We ran PET-MAD-S 1.6 (machine-learned potential) on InGa2P2As (Imm2) and found that its lowest optical phonon at the zone centre (negative if imaginary) is 66.41 cm⁻¹.
We ran PET-OMat-S (machine-learned potential) on IrCoNiCu (Pmm2) and found that its lowest optical phonon at the zone centre (negative if imaginary) is 117.2 cm⁻¹.
We ran PET-OMAD-S (machine-learned potential) on La3Y (P63/mmc) (remark: doubtful: it relaxed to a cell whose proportions differ from the given one's by over 8%) and found that its lowest optical phonon at the zone centre (negative if imaginary) is -44.77 cm⁻¹.
When MgGeN2 (magnesium germanium nitride) (R3m) is calculated with PET-MAD-S 1.6 (machine-learned potential), the lowest optical phonon at the zone centre (negative if imaginary) is 172.0 cm⁻¹.
We ran MACE-MPA-0 (machine-learned potential) on Sr2RuNbO6 (I4/m) and found that its lowest optical phonon at the zone centre (negative if imaginary) is -44.59 cm⁻¹.
When InGaS3 (R3c) is calculated with PET-OMAD-S (machine-learned potential), the lowest optical phonon at the zone centre (negative if imaginary) is 73.02 cm⁻¹.
When PtCuAl3 (P3m1) is calculated with PET-OMAD-S (machine-learned potential), the lowest optical phonon at the zone centre (negative if imaginary) is 108.9 cm⁻¹.
When Ta2GeTe (Imm2) is calculated with PET-OMat-S (machine-learned potential), the lowest optical phonon at the zone centre (negative if imaginary) is 98.46 cm⁻¹.
When CuInSSe (R3m) is calculated with PET-MAD-S 1.6 (machine-learned potential), the lowest optical phonon at the zone centre (negative if imaginary) is 32.85 cm⁻¹.
We ran PET-MAD-S 1.6 (machine-learned potential) on KCuS2 (Cmcm) and found that its lowest optical phonon at the zone centre (negative if imaginary) is 21.93 cm⁻¹.
When PbSnSTe (R3m) is calculated with PET-OMat-S (machine-learned potential), the lowest optical phonon at the zone centre (negative if imaginary) is 29.24 cm⁻¹.
When PtPdAuIn (Pmm2) is calculated with PET-MAD-S 1.6 (machine-learned potential), the lowest optical phonon at the zone centre (negative if imaginary) is 74.83 cm⁻¹.
We ran PET-OMAD-S (machine-learned potential) on ordered Sc0.8In0.2N (I4/mmm) and found that its lowest optical phonon at the zone centre (negative if imaginary) is 110.0 cm⁻¹.
We ran MACE-MPA-0 (machine-learned potential) on CrCS (Pmn21) (remark: doubtful: it relaxed to a cell whose proportions differ from the given one's by over 8%) and found that its lowest optical phonon at the zone centre (negative if imaginary) is 139.0 cm⁻¹.
We ran GGA-PBEsol on ZnSiN2 (zinc silicon nitride) (R3m) and found that its lowest optical phonon at the zone centre (negative if imaginary) is 163.5 cm⁻¹.
We ran EAM (force field) on TaWMo2 (Cmm2) and found that its lowest optical phonon at the zone centre (negative if imaginary) is 82.52 cm⁻¹.